Simulation summary

Calculations on BaSr2Ca3Hg4 [Pm] with DFT-PBEsol yield a formation energy of -0.48 eV/atom.